transition-state theory on ωB97M-V//r2SCAN+rVV10 (no better than guessing on published processes) gives the initial uptake of Si3H8 with no inhibitor on Si(100)-(2×1) with H-Si-Si-H dimers versus OH-terminated amorphous SiO2 (4.1 groups/nm²) (precursor at 10 Pa) (remark: r2SCAN+rVV10 missed its lab check on sticking probabilities; first steps on ideal surfaces, not a film's selectivity; one patch of a glass that a learned potential made; the slab has a lower form; this approach missed its lab check on selectivity) a log10 of the uptake rate on H-terminated Si over that on SiO2 (400 °C) of -6.1, a log10 of the uptake rate on H-terminated Si over that on SiO2 (500 °C) of -5.2 and a log10 of the uptake rate on H-terminated Si over that on SiO2 (600 °C) of -4.5.